Calculated properties

Within r2SCAN+rVV10 on rescaled PBEsol geometries, a kink in the step along [011] on the (100) surface of Cu (Fm-3m) (unreconstructed, from the vicinal (11 -2 1) surface with kinks 7.6 Å apart and terraces 9.3 Å wide) (remark: this method missed its lab check; not converged with the slab's thickness or the k-mesh) is found to have an estimated mean separation of thermally excited kinks (25 °C, independent-kink approximation) of 28 nm.